Ba2Si [Pnma], hole carriers by r2SCAN with spin–orbit coupling (remark: The undoped crystal's own electrons and holes change the coefficient by 10 μV/K or more up to 10¹⁸ per cm³ at 300 K, up to 10¹⁹ at 600 K and up to 10²⁰ at 900 K, and the second set's often at heavier doping and lower temperature too. Those values, of which some even have their sign reversed, hang on the gap, and on giving electrons and holes the same relaxation time. r2SCAN usually makes a gap too narrow. HSE06 gives these bands a gap of 0.32 eV) -> Seebeck coefficient at 300 K (doping 1e+18 per cm³) 290 μV/K, Seebeck coefficient at 300 K (doping 1e+19 per cm³) 233 μV/K, Seebeck coefficient at 300 K (doping 1e+20 per cm³) 87 μV/K, Seebeck coefficient at 300 K (doping 1e+21 per cm³) 57 μV/K
ZnSc2S4 [Fd-3m] by HSE06 with spin–orbit coupling -> undoped Seebeck coefficient (900 K) -351 μV/K